Computed values

orthorhombic Ta2Ti3C5 (Immm) by HSE06 (remark: doubtful: it includes the strain energy of another functional's geometry) → formation enthalpy -0.98 eV/atom
L12 trinickel silicide by PBEsol → formation enthalpy -0.53 eV/atom [expt.: formation enthalpy = -149 kJ/mol (298 K)]
ScCo6Ge4Si2 (P6/mmm) by r2SCAN → formation enthalpy -0.32 eV/atom
Y4Pt4GaSn5 (P1) by r2SCAN → formation enthalpy -0.91 eV/atom
monoclinic InGa5TeSe5 (Cm) by rVV10 → formation enthalpy -0.49 eV/atom
monoclinic CsCdInP2 (C2/m) by PBEsol+D3 (remark: doubtful: it includes the strain energy of another functional's geometry) → formation enthalpy -0.29 eV/atom
La3LuO6 (Cm) by PBEsol → formation enthalpy -3.46 eV/atom
tetragonal NdSF (P4/nmm) by r2SCAN (remark: doubtful: the cell isn't fully relaxed) → formation enthalpy -3.38 eV/atom
SrHSBr (P63mc) by r2SCAN → formation enthalpy -1.62 eV/atom
tetragonal Mo2NiPd11Zn2 (I4/mmm) by PET-OMat-S (machine-learned potential) → formation enthalpy -0.23 eV/atom
monoclinic Pb4S2SeTe (C2/m) by r2SCAN → formation enthalpy -0.62 eV/atom
trigonal RbCdInBr6 (P312) by LDA (remark: doubtful: it relaxed to a cell whose proportions differ from the given one's by over 8%) → formation enthalpy -1.51 eV/atom
hexagonal Ba2TlPCl2 (P-6m2) by PBEsol → formation enthalpy -1.38 eV/atom
monoclinic Ca2Ir2Al3 (C2/m) by N12 (remark: doubtful: it includes the strain energy of another functional's geometry) → formation enthalpy -0.61 eV/atom
orthorhombic TaNbSbO7F (Amm2) by LDA → formation enthalpy -2.77 eV/atom
monoclinic CsLiTeBr4Cl2 (C2) by HSE06 → formation enthalpy -1.14 eV/atom